* ferroelectric orthorhombic hafnium(IV) oxide, Al_{Hf} center, charge 0, spin 1/2, about C1 symmetry, nucleus: O with 1 Al at 1.98 Å and 2 Hf at 2.04 to 2.15 Å, 2.45 Å from the atom with the most spin: r2SCAN on HSE06 geometries (remark: a lower, rearranged state exists; the electron may be partly the host's own; in a test radical the isotropic part was over 25% off the all-electron value) isotropic hyperfine parameter a for ¹⁷O -27.1 MHz, anisotropic ¹⁷O hyperfine coupling constant b (A∥ = a + 2b) -23.0 MHz
* tetragonal strontium titanium trioxide (I4/mcm), Cu_{Ti} center, charge -1, spin 1, about C1 symmetry, nucleus: O with 2 Ti at 1.97 Å and 2 Sr at 2.67 to 2.73 Å, 5.84 Å from the atom with the most spin: r2SCAN on HSE06 geometries (remark: some of the distortion may be the host's own; in a test radical the isotropic part was over 25% off the all-electron value) isotropic hyperfine parameter a for ¹⁷O -2.69 MHz, anisotropic ¹⁷O hyperfine coupling constant b (A∥ = a + 2b) -0.94 MHz
* alpha-quartz silicon(IV) oxide, Se_{O} center, charge +1, spin 1/2, about C1 symmetry, nucleus: O with 2 Si at 1.62 Å, 3.12 Å from the atom with the most spin: hybrid DFT (HSE06) isotropic hyperfine parameter a for ¹⁷O -12.6 MHz, anisotropic ¹⁷O hyperfine coupling constant b (A∥ = a + 2b) -3.82 MHz, ¹⁷O quadrupolar coupling constant C_Q -5.37 MHz, asymmetry of the EFG tensor 0.31, integrated spin magnetization in the atom's Voronoi volume 0.028 electrons, N_s↑ − N_s↓ in the atom's PAW sphere 0.002 electrons
* beta-gallium sesquioxide (C2/m), Ge_{Ga}–v_{Ga}, charge -1, spin 1/2, on the Ga site with 4 O at a mean 1.84 Å and the Ga site with 4 O at a mean 1.84 Å, about Cs symmetry, nucleus: O with 3 Ga at 2.01 to 2.07 Å, with the most spin: r2SCAN on HSE06 geometries (remark: this charge is never the stable one; in a test radical the isotropic part was over 25% off the all-electron value) isotropic hyperfine parameter a for ¹⁷O -96.1 MHz, anisotropic ¹⁷O hyperfine coupling constant b (A∥ = a + 2b) -118 MHz
* corundum (aluminum(III) oxide), N_{i} center, charge +1, spin 1, about C1 symmetry, nucleus: O with 4 Al at 1.89 to 1.99 Å, 2.47 Å from the atom with the most spin: hybrid DFT (HSE06) (remark: a lower, rearranged state exists; the ground state is unsure) isotropic hyperfine parameter a for ¹⁷O -10.2 MHz, anisotropic ¹⁷O hyperfine coupling constant b (A∥ = a + 2b) -3.36 MHz, ¹⁷O quadrupolar coupling constant C_Q 2.55 MHz, asymmetry of the EFG tensor 0.35, integrated spin magnetization in the atom's Voronoi volume 0.037 electrons, N_s↑ − N_s↓ in the atom's PAW sphere 0.003 electrons
* wurtzite zinc monoxide (P63mc), Si_{Zn}–v_{Zn}, charge +1, spin 1/2, about C1 symmetry, nucleus: O with 4 Zn at 1.96 to 1.99 Å, 3.01 Å from the atom with the most spin: hybrid DFT (HSE06) isotropic hyperfine parameter a for ¹⁷O -4.46 MHz, anisotropic ¹⁷O hyperfine coupling constant b (A∥ = a + 2b) -5.81 MHz, ¹⁷O quadrupolar coupling constant C_Q -0.58 MHz, asymmetry of the EFG tensor 0.54, integrated spin magnetization in the atom's Voronoi volume 0.031 electrons, N_s↑ − N_s↓ in the atom's PAW sphere 0.001 electrons
* HfZrO4 (Pc), C on O's site next to a vacancy of O, polar orthorhombic phase, Hf and Zr in alternate (001) planes, charge +3, spin 1/2, on the O site with 1 Hf and 2 Zr at a mean 2.11 Å and the O site with 2 Hf and 1 Zr at a mean 2.11 Å, about C1 symmetry, nucleus: O with 1 C at 1.40 Å, 1 Hf at 2.17 Å and 2 Zr at 2.21 to 2.28 Å, 1.4 Å from the atom with the most spin: r2SCAN on HSE06 geometries (remark: in a test radical the isotropic part was over 25% off the all-electron value) isotropic hyperfine parameter a for ¹⁷O -19.6 MHz, anisotropic ¹⁷O hyperfine coupling constant b (A∥ = a + 2b) -14.9 MHz
* indium gallium zinc oxide (P2/m), F_{i}–F_{i}, Ga and Zn ordered in rows, charge -1, spin 1/2, about Cs symmetry, nucleus: O with 2 Ga at 1.91 Å and 1 Zn at 2.24 Å, part of the defect and with the most spin: DD-PBE0 on HSE06 geometries (remark: this charge is never the stable one) isotropic hyperfine parameter a for ¹⁷O -42.8 MHz, anisotropic ¹⁷O hyperfine coupling constant b (A∥ = a + 2b) -122 MHz, ¹⁷O quadrupolar coupling constant C_Q -13.9 MHz, integrated spin magnetization in the atom's Voronoi volume 0.802 electrons
* C (Fd-3m), O on C's site next to a vacancy of C, charge 0, spin 1, about C3v symmetry, nucleus: O with 3 C at 1.53 Å, part of the defect, 2.73 Å from the atom with the most spin: PBEsol on HSE06 geometries isotropic hyperfine parameter a for ¹⁷O 13.6 MHz, anisotropic ¹⁷O hyperfine coupling constant b (A∥ = a + 2b) -0.31 MHz, ¹⁷O quadrupolar coupling constant C_Q 12.7 MHz, integrated spin magnetization in the atom's Voronoi volume 0.014 electrons
* alpha-quartz germanium(IV) oxide, v_{Ge} center, charge -3, spin 1/2, about C1 symmetry, nucleus: O with 2 Ge at 1.74 to 1.91 Å, part of the defect, 3.72 Å from the atom with the most spin: r2SCAN on HSE06 geometries (remark: this charge is never the stable one; in a test radical the isotropic part was over 25% off the all-electron value) isotropic hyperfine parameter a for ¹⁷O -0.13 MHz, anisotropic ¹⁷O hyperfine coupling constant b (A∥ = a + 2b) -0.37 MHz
* rock salt magnesium monoxide, N_{O} center, charge +2, spin 1/2, about C2v symmetry, nucleus: O with 6 Mg at 2.10 to 2.16 Å, 2.72 Å from the atom with the most spin, mean of 4 alike: PBEsol on HSE06 geometries (remark: this charge is never the stable one) isotropic hyperfine parameter a for ¹⁷O -1.61 MHz, anisotropic ¹⁷O hyperfine coupling constant b (A∥ = a + 2b) -5.74 MHz, integrated spin magnetization in the atom's Voronoi volume 0.035 electrons
* rutile tin(IV) oxide (P42/mnm), N_{O}–H_{i}, charge +1, spin 1/2, about Cs symmetry, nucleus: O with 3 Sn at 2.05 to 2.09 Å, 2.9 Å from the atom with the most spin, mean of 2 alike: DD-PBE0 on HSE06 geometries (remark: a lower, rearranged state exists) isotropic hyperfine parameter a for ¹⁷O -2.37 MHz, anisotropic ¹⁷O hyperfine coupling constant b (A∥ = a + 2b) -2.77 MHz, ¹⁷O quadrupolar coupling constant C_Q 6.55 MHz, integrated spin magnetization in the atom's Voronoi volume 0.013 electrons